When the dication [Cr(C2H7O7P2)(H2O)5]²⁺ in water (octahedral, quartet, ligand bound by 1 phosphoryl O, protonated at alcohol O and phosphoryl O ×3; ligand, in any protonation state: 1-hydroxyethane-1,1-diphosphonate) is calculated with B3LYP-D4/C-PCM with no outer waters, the O-H bond distance (most positive H) is 0.973 Å, the zero-point energy correction is 649.5 kJ mol⁻¹ and the coordination number of chromium is 6.